Computed values

* Mg3MoH6 in R-3, No. 148: r2SCAN shifted to the HSE06 gap static refractive index n(0) 2.85, high-frequency dielectric constant ε∞ 8.13, n(589 nm) 3.51, long-wavelength birefringence 0.422, Δn(589 nm) 1.472, direct absorption edge (α = 1 μm⁻¹) 1.92 eV
* La2HfN2Te2 in I4/mmm, No. 139: DFT-HSE06 calculated band gap Eg 1.24 eV